DFT results

With LDA, we obtain for body-centered tetragonal Ga a C44 of 7.50 GPa.
Calculations on monoclinic SnTi3O8 (C2/m, monoclinic) (-1.2% biaxial strain in the (001) plane) with PET-OMat-S (machine-learned potential) yield a volume of 11.1 Å³ per atom.